Computed values

- gaseous SnEtCl, name: chloro(ethyl)tin: G0W0@ωB97X-D3(BJ)//ωB97X-D3(BJ) ionization energy of occupied level 1, counted from the highest, degenerate levels grouped 8.6 eV
- gaseous Ru(Me-amd)(CO)2, name: dicarbonyl(N,N'-dimethylacetamidinato)ruthenium: G0W0@ωB97X-D3(BJ)//ωB97X-D3(BJ) (remark: not checked against measurements) ionization energy of occupied level 1, counted from the highest, degenerate levels grouped 7.5 eV, ionization energy of occupied level 2, counted from the highest, degenerate levels grouped 8.3 eV, ionization energy of occupied level 3, counted from the highest, degenerate levels grouped 8.6 eV, ionization energy of occupied level 4, counted from the highest, degenerate levels grouped 8.7 eV, ionization energy of occupied level 5, counted from the highest, degenerate levels grouped 9.0 eV, ionization energy of occupied level 6, counted from the highest, degenerate levels grouped 9.4 eV
- gaseous BCl2(AsH3), name: (arsine)dichloroboron: G0W0@ωB97X-D3(BJ)//ωB97X-D3(BJ) (remark: not checked against measurements) ionization energy of occupied level 1, counted from the highest, degenerate levels grouped 6.6 eV, ionization energy of occupied level 2, counted from the highest, degenerate levels grouped 11.1 eV, ionization energy of occupied level 3, counted from the highest, degenerate levels grouped 11.3 eV, ionization energy of occupied level 4, counted from the highest, degenerate levels grouped 11.6 eV, ionization energy of occupied level 5, counted from the highest, degenerate levels grouped 12.2 eV, ionization energy of occupied level 6, counted from the highest, degenerate levels grouped 12.7 eV
- gaseous Sn(NMe2)3, name: tris(dimethylamido)tin: G0W0@ωB97X-D3(BJ)//ωB97X-D3(BJ) (remark: not checked against measurements) ionization energy of occupied level 1, counted from the highest, degenerate levels grouped 7.0 eV, ionization energy of occupied level 2, counted from the highest, degenerate levels grouped 7.8 eV, ionization energy of occupied level 3, counted from the highest, degenerate levels grouped 8.3 eV, ionization energy of occupied level 4, counted from the highest, degenerate levels grouped 8.7 eV, ionization energy of occupied level 5, counted from the highest, degenerate levels grouped 9.5 eV, ionization energy of occupied level 6, counted from the highest, degenerate levels grouped 11.0 eV
- gaseous ClF, name: chlorine monofluoride: G0W0@ωB97X-D3(BJ)//ωB97X-D3(BJ) ionization energy of occupied level 1, counted from the highest, degenerate levels grouped 12.7 eV, ionization energy of occupied level 2, counted from the highest, degenerate levels grouped 17.4 eV, ionization energy of occupied level 3, counted from the highest, degenerate levels grouped 18.5 eV
- gaseous GeH3(NCO), name: (isocyanato)germane: G0W0@ωB97X-D3(BJ)//ωB97X-D3(BJ) ionization energy of occupied level 1, counted from the highest, degenerate levels grouped 11.1 eV, ionization energy of occupied level 2, counted from the highest, degenerate levels grouped 13.4 eV, ionization energy of occupied level 3, counted from the highest, degenerate levels grouped 15.7 eV, ionization energy of occupied level 4, counted from the highest, degenerate levels grouped 15.9 eV, ionization energy of occupied level 5, counted from the highest, degenerate levels grouped 17.4 eV
- gaseous Zr(MeCp), name: (methylcyclopentadienyl)zirconium: G0W0@ωB97X-D3(BJ)//ωB97X-D3(BJ) (remark: not checked against measurements; a ground state's spin is unsure) ionization energy of occupied level 1, counted from the highest, degenerate levels grouped 5.5 eV, ionization energy of occupied level 2, counted from the highest, degenerate levels grouped 5.7 eV, ionization energy of occupied level 3, counted from the highest, degenerate levels grouped 8.5 eV, ionization energy of occupied level 4, counted from the highest, degenerate levels grouped 8.8 eV, ionization energy of occupied level 5, counted from the highest, degenerate levels grouped 9.1 eV, ionization energy of occupied level 6, counted from the highest, degenerate levels grouped 12.3 eV
- gaseous SiF(NH2)2, name: diamidofluorosilicon: G0W0@ωB97X-D3(BJ)//ωB97X-D3(BJ) (remark: not checked against measurements) ionization energy of occupied level 1, counted from the highest, degenerate levels grouped 8.2 eV, ionization energy of occupied level 2, counted from the highest, degenerate levels grouped 10.6 eV, ionization energy of occupied level 3, counted from the highest, degenerate levels grouped 10.8 eV, ionization energy of occupied level 4, counted from the highest, degenerate levels grouped 11.4 eV, ionization energy of occupied level 5, counted from the highest, degenerate levels grouped 14.2 eV, ionization energy of occupied level 6, counted from the highest, degenerate levels grouped 15.2 eV
- gaseous MgCpPh, name: (cyclopentadienyl)(phenyl)magnesium: G0W0@ωB97X-D3(BJ)//ωB97X-D3(BJ) ionization energy of occupied level 1, counted from the highest, degenerate levels grouped 8.7 eV
- gaseous As2H4, name: diarsane: G0W0@ωB97X-D3(BJ)//ωB97X-D3(BJ) ionization energy of occupied level 1, counted from the highest, degenerate levels grouped 9.1 eV, ionization energy of occupied level 2, counted from the highest, degenerate levels grouped 11.3 eV, ionization energy of occupied level 3, counted from the highest, degenerate levels grouped 11.4 eV, ionization energy of occupied level 4, counted from the highest, degenerate levels grouped 12.4 eV, ionization energy of occupied level 5, counted from the highest, degenerate levels grouped 13.5 eV, ionization energy of occupied level 6, counted from the highest, degenerate levels grouped 18.9 eV
- gaseous YCl2(OEt), name: dichloro(ethoxo)yttrium: G0W0@ωB97X-D3(BJ)//ωB97X-D3(BJ) (remark: not checked against measurements) ionization energy of occupied level 1, counted from the highest, degenerate levels grouped 10.8 eV, ionization energy of occupied level 2, counted from the highest, degenerate levels grouped 11.4 eV, ionization energy of occupied level 3, counted from the highest, degenerate levels grouped 11.5 eV, ionization energy of occupied level 4, counted from the highest, degenerate levels grouped 12.0 eV, ionization energy of occupied level 5, counted from the highest, degenerate levels grouped 12.3 eV, ionization energy of occupied level 6, counted from the highest, degenerate levels grouped 13.8 eV
- gaseous BH(NH2)2, name: diaminoborane: G0W0@ωB97X-D3(BJ)//ωB97X-D3(BJ) ionization energy of occupied level 1, counted from the highest, degenerate levels grouped 9.6 eV, ionization energy of occupied level 2, counted from the highest, degenerate levels grouped 11.6 eV, ionization energy of occupied level 3, counted from the highest, degenerate levels grouped 12.5 eV, ionization energy of occupied level 4, counted from the highest, degenerate levels grouped 14.9 eV, ionization energy of occupied level 5, counted from the highest, degenerate levels grouped 16.8 eV, ionization energy of occupied level 6, counted from the highest, degenerate levels grouped 17.6 eV
- gaseous IrCl2Br2, name: dibromodichloroiridium: G0W0@ωB97X-D3(BJ)//ωB97X-D3(BJ) (remark: not checked against measurements; a ground state's spin is unsure) ionization energy of occupied level 1, counted from the highest, degenerate levels grouped 9.5 eV, ionization energy of occupied level 2, counted from the highest, degenerate levels grouped 9.6 eV, ionization energy of occupied level 3, counted from the highest, degenerate levels grouped 9.8 eV, ionization energy of occupied level 4, counted from the highest, degenerate levels grouped 9.8 eV, ionization energy of occupied level 5, counted from the highest, degenerate levels grouped 10.0 eV, ionization energy of occupied level 6, counted from the highest, degenerate levels grouped 11.1 eV
- gaseous Ni(OH)(dmap), name: (1-dimethylamino-2-propoxo)(hydroxo)nickel: G0W0@ωB97X-D3(BJ)//ωB97X-D3(BJ) (remark: not checked against measurements) ionization energy of occupied level 1, counted from the highest, degenerate levels grouped 8.8 eV, ionization energy of occupied level 2, counted from the highest, degenerate levels grouped 9.2 eV, ionization energy of occupied level 3, counted from the highest, degenerate levels grouped 9.3 eV, ionization energy of occupied level 4, counted from the highest, degenerate levels grouped 9.4 eV, ionization energy of occupied level 5, counted from the highest, degenerate levels grouped 9.9 eV, ionization energy of occupied level 6, counted from the highest, degenerate levels grouped 10.0 eV
- gaseous SnF(dmamp), name: (1-dimethylamino-2-methyl-2-propoxo)fluorotin: G0W0@ωB97X-D3(BJ)//ωB97X-D3(BJ) ionization energy of occupied level 1, counted from the highest, degenerate levels grouped 8.9 eV
- gaseous AgCp, name: (cyclopentadienyl)silver: G0W0@ωB97X-D3(BJ)//ωB97X-D3(BJ) (remark: not checked against measurements) ionization energy of occupied level 1, counted from the highest, degenerate levels grouped 7.5 eV, ionization energy of occupied level 2, counted from the highest, degenerate levels grouped 11.7 eV, ionization energy of occupied level 3, counted from the highest, degenerate levels grouped 11.8 eV, ionization energy of occupied level 4, counted from the highest, degenerate levels grouped 12.1 eV, ionization energy of occupied level 5, counted from the highest, degenerate levels grouped 12.1 eV, ionization energy of occupied level 6, counted from the highest, degenerate levels grouped 12.6 eV
- gaseous GeOCl2, name: dichlorooxogermanium: G0W0@ωB97X-D3(BJ)//ωB97X-D3(BJ) ionization energy of occupied level 1, counted from the highest, degenerate levels grouped 11.2 eV, ionization energy of occupied level 2, counted from the highest, degenerate levels grouped 11.5 eV, ionization energy of occupied level 3, counted from the highest, degenerate levels grouped 12.8 eV, ionization energy of occupied level 4, counted from the highest, degenerate levels grouped 12.9 eV, ionization energy of occupied level 5, counted from the highest, degenerate levels grouped 13.2 eV, ionization energy of occupied level 6, counted from the highest, degenerate levels grouped 14.0 eV
- gaseous SiF4, name: silicon tetrafluoride: G0W0@ωB97X-D3(BJ)//ωB97X-D3(BJ) ionization energy of occupied level 1, counted from the highest, degenerate levels grouped 16.5 eV, ionization energy of occupied level 2, counted from the highest, degenerate levels grouped 17.6 eV, ionization energy of occupied level 3, counted from the highest, degenerate levels grouped 19.4 eV
- gaseous GeF, name: fluorogermylidyne radical: G0W0@ωB97X-D3(BJ)//ωB97X-D3(BJ) (remark: not checked against measurements) ionization energy of occupied level 1, counted from the highest, degenerate levels grouped 7.5 eV, ionization energy of occupied level 2, counted from the highest, degenerate levels grouped 12.6 eV, ionization energy of occupied level 3, counted from the highest, degenerate levels grouped 13.4 eV, ionization energy of occupied level 4, counted from the highest, degenerate levels grouped 14.6 eV, ionization energy of occupied level 5, counted from the highest, degenerate levels grouped 14.9 eV, ionization energy of occupied level 6, counted from the highest, degenerate levels grouped 17.4 eV
- gaseous NbCl5(NMe3), name: pentachloro(trimethylamine)niobium: G0W0@ωB97X-D3(BJ)//ωB97X-D3(BJ) (remark: not checked against measurements) ionization energy of occupied level 1, counted from the highest, degenerate levels grouped 10.5 eV, ionization energy of occupied level 2, counted from the highest, degenerate levels grouped 10.9 eV, ionization energy of occupied level 3, counted from the highest, degenerate levels grouped 11.1 eV, ionization energy of occupied level 4, counted from the highest, degenerate levels grouped 12.0 eV, ionization energy of occupied level 5, counted from the highest, degenerate levels grouped 12.4 eV, ionization energy of occupied level 6, counted from the highest, degenerate levels grouped 13.1 eV
- gaseous OMCTS, name: octamethylcyclotetrasiloxane: G0W0@ωB97X-D3(BJ)//ωB97X-D3(BJ) ionization energy of occupied level 1, counted from the highest, degenerate levels grouped 10.3 eV, ionization energy of occupied level 2, counted from the highest, degenerate levels grouped 11.0 eV, ionization energy of occupied level 3, counted from the highest, degenerate levels grouped 11.3 eV, ionization energy of occupied level 4, counted from the highest, degenerate levels grouped 11.8 eV, ionization energy of occupied level 5, counted from the highest, degenerate levels grouped 12.0 eV, ionization energy of occupied level 6, counted from the highest, degenerate levels grouped 12.1 eV
- gaseous Cu(OH)(Me-amd), name: (N,N'-dimethylacetamidinato)(hydroxo)copper: G0W0@ωB97X-D3(BJ)//ωB97X-D3(BJ) (remark: not checked against measurements) ionization energy of occupied level 1, counted from the highest, degenerate levels grouped 8.0 eV, ionization energy of occupied level 2, counted from the highest, degenerate levels grouped 9.3 eV, ionization energy of occupied level 3, counted from the highest, degenerate levels grouped 9.9 eV, ionization energy of occupied level 4, counted from the highest, degenerate levels grouped 10.0 eV, ionization energy of occupied level 5, counted from the highest, degenerate levels grouped 10.2 eV, ionization energy of occupied level 6, counted from the highest, degenerate levels grouped 10.5 eV
- gaseous IO, name: iodine monoxide: G0W0@ωB97X-D3(BJ)//ωB97X-D3(BJ) (remark: not checked against measurements) ionization energy of occupied level 1, counted from the highest, degenerate levels grouped 9.7 eV, ionization energy of occupied level 2, counted from the highest, degenerate levels grouped 10.1 eV, ionization energy of occupied level 3, counted from the highest, degenerate levels grouped 10.8 eV, ionization energy of occupied level 4, counted from the highest, degenerate levels grouped 11.9 eV, ionization energy of occupied level 5, counted from the highest, degenerate levels grouped 13.1 eV, ionization energy of occupied level 6, counted from the highest, degenerate levels grouped 13.5 eV
- gaseous YI2(OH), name: hydroxodiiodoyttrium: G0W0@ωB97X-D3(BJ)//ωB97X-D3(BJ) (remark: not checked against measurements) ionization energy of occupied level 1, counted from the highest, degenerate levels grouped 9.6 eV, ionization energy of occupied level 2, counted from the highest, degenerate levels grouped 9.9 eV, ionization energy of occupied level 3, counted from the highest, degenerate levels grouped 10.2 eV, ionization energy of occupied level 4, counted from the highest, degenerate levels grouped 10.8 eV, ionization energy of occupied level 5, counted from the highest, degenerate levels grouped 12.4 eV, ionization energy of occupied level 6, counted from the highest, degenerate levels grouped 16.7 eV